Simulation summary

Formula  Space group  Method  Remark  top zone-centre optical mode [cm⁻¹]
H₅InK₂  No. 123  DFT (LDA)  without LO-TO splitting  1501
AsBeLi  No. 186  PET-OMAD-S (machine-learned potential)  without LO-TO splitting  505